At the r²SCAN level, Hf3 O9 Ra2 Sr1 in P21/c shows an ε_∞ of 4.30, a lowest optical phonon frequency at Γ of 34 cm^-1, a highest zone-centre phonon wavenumber with the longitudinal-optical (LO) correction of 811 cm^-1 and a mean wavenumber of the polar vibrational modes of 89 cm^-1.
At the r²SCAN level, Br2 Cl2 Rb2 Sn1 in I4/mmm shows an ε_∞ of 3.84.